Computed values

SnTeS [P21/c] | r2SCAN+rVV10 | volumetric mass density: 4.72 g cm⁻³ | formation energy ΔE_cp relative to the most competing phases: 89 meV/atom | E_coh per atom: 3.29 eV atom⁻¹
TmCuGa [Pnma] | r2SCAN | volumetric mass density: 9.31 g cm⁻³ | formation energy ΔE_cp relative to the most competing phases: -42 meV/atom | electronic density of states at the Fermi level N(E_F): 0.44 per eV per atom
monoclinic BaPd2S4 [P21/m, #11] | r2SCAN+rVV10 | volumetric mass density: 5.16 g cm⁻³ | formation energy ΔE_cp relative to the most competing phases: -19 meV/atom | E_coh per atom: 4.34 eV atom⁻¹
kesterite Ag2ZnSnS4 | r2SCAN | volumetric mass density: 4.77 g cm⁻³ | formation energy ΔE_cp relative to the most competing phases: -12 meV/atom | E_coh per atom: 3.28 eV atom⁻¹ [observed: density 4.822 g/cm³ (pirquitasite, calculated from X-ray cell, X-ray diffraction)]
CaAl2Si2-type BaCd2As2 [P-3m1] | r2SCAN | volumetric mass density: 6.15 g cm⁻³ | formation energy ΔE_cp relative to the most competing phases: -86 meV/atom | E_coh per atom: 2.79 eV atom⁻¹
elpasolite-type (NH4)2NaInF6 | r2SCAN+rVV10 | volumetric mass density: 3.10 g cm⁻³ | formation energy ΔE_cp relative to the most competing phases: 0 meV/atom | E_coh per atom: 3.69 eV atom⁻¹
half-Heusler ZrPdSn | r2SCAN | volumetric mass density: 8.17 g cm⁻³ | formation energy ΔE_cp relative to the most competing phases: -165 meV/atom | E_coh per atom: 5.19 eV atom⁻¹ [observed: density 8.32 g/cm³ (AgAsMg type, powder, X-ray density)]
HgZn15Si8O40 [P1] | r2SCAN | volumetric mass density: 3.86 g cm⁻³ | formation energy ΔE_cp relative to the most competing phases: 121 meV/atom | E_coh per atom: 4.53 eV atom⁻¹
rhombohedral Sr24Ca7MnO32 [R3m, #160] | r2SCAN | volumetric mass density: 4.66 g cm⁻³ | formation energy ΔE_cp relative to the most competing phases: 49 meV/atom | E_coh per atom: 5.32 eV atom⁻¹
orthorhombic Ca2VO4 [Pbam, #55] | r2SCAN+U | volumetric mass density: 3.89 g cm⁻³ | formation energy ΔE_cp relative to the most competing phases: 24 meV/atom
tetragonal Ta2Cr [I4/mmm, #139] | r2SCAN+rVV10 | volumetric mass density: 14.57 g cm⁻³ | formation energy ΔE_cp relative to the most competing phases: 58 meV/atom | E_coh per atom: 6.75 eV atom⁻¹ | electronic density of states at the Fermi level N(E_F): 0.86 per eV per atom
orthorhombic CaAg2Bi2 [Cmcm, #63] | r2SCAN | volumetric mass density: 8.77 g cm⁻³ | formation energy ΔE_cp relative to the most competing phases: 60 meV/atom | E_coh per atom: 2.81 eV atom⁻¹ | electronic density of states at the Fermi level N(E_F): 0.46 per eV per atom
rhombohedral BiFeO3 [R3c, #161] | r2SCAN+rVV10 | volumetric mass density: 8.48 g cm⁻³ | formation energy ΔE_cp relative to the most competing phases: -2 meV/atom | E_coh per atom: 4.75 eV atom⁻¹ [observed: density 8.37 g/cm³]
triclinic Fe3Al3Ge2 [P-1, #2] | r2SCAN | volumetric mass density: 6.02 g cm⁻³ | formation energy ΔE_cp relative to the most competing phases: 153 meV/atom | E_coh per atom: 4.10 eV atom⁻¹ | electronic density of states at the Fermi level N(E_F): 0.36 per eV per atom
tetragonal InAlBi2 [P-4m2, #115] | r2SCAN+rVV10 | volumetric mass density: 6.69 g cm⁻³ | E_coh per atom: 2.87 eV atom⁻¹ | electronic density of states at the Fermi level N(E_F): 0.00 per eV per atom
WAl2 [P6422] | r2SCAN | volumetric mass density: 8.67 g cm⁻³ | formation energy ΔE_cp relative to the most competing phases: 162 meV/atom | E_coh per atom: 5.07 eV atom⁻¹ | electronic density of states at the Fermi level N(E_F): 0.73 per eV per atom